Simulation summary

* rhombohedral CrAl5 (R-3c): r2SCAN imaginary part of the interband dielectric function at 0.5 eV 57, imaginary part of the interband dielectric function at 0.75 eV 45, imaginary part of the interband dielectric function at 1 eV 43, imaginary part of the interband dielectric function at 1.25 eV 50, imaginary part of the interband dielectric function at 1.5 eV 50, imaginary part of the interband dielectric function at 2 eV 41
* tetragonal YPd7Ga2 (I4/mmm): r2SCAN imaginary part of the interband dielectric function at 3 eV 12, imaginary part of the interband dielectric function at 5 eV 8.0